Calculated properties

ScInN2 (space group C2/m), (100) surface, 14.5 Å film | PET-MAD-S 1.6+D3(BJ) (machine-learned potential) | surface formation energy: 2.64 J m-2
V-Ir compound VIr3 (space group I4/mmm, #139), (100) face, 9.5 Å thick film | r²SCAN (remark: doubtful: it includes the strain energy of another functional's geometry) | surface formation energy: 3.34 J m-2
β1-NiZn, (110) face, 3.8 Å thick film | GGA-PBE | surface formation energy: 1.49 J m-2
Ni-Cu-Al compound Ni2CuAl (space group Pmm2, #25), (110) face, 4.2 Å thick film | GGA-PBEsol | surface formation energy: 1.69 J m-2
In2PAs (space group I-42d, #122), (110) face, 17.2 Å thick film | PET-OMat-S+D3(BJ) (machine-learned potential) | surface formation energy: 0.72 J m-2
hcp Sr, (10-10) face, 7.2 Å thick film | r²SCAN | surface formation energy: 0.38 J m-2
Ag-Cd compound Ag3Cd (space group P63/mmc, #194), (0001) face, 7.2 Å thick film | SevenNet-0 (machine-learned potential) | surface formation energy: 0.65 J m-2
PbTe (space group P63/mmc), (010) surface, 7.7 Å film | revTPSS (remark: doubtful: it includes the strain energy of another functional's geometry) | surface formation energy: 0.24 J m-2